[PBE0-D3(BJ)] gaseous BH2F: B-H bond length (central atom to ligand) = 1.197 angstrom, B-F bond length (central atom to ligand) = 1.317 angstrom, IAO atomic charge at the B centre = 0.34 e, q_Bader(B), central atom = 2.10 e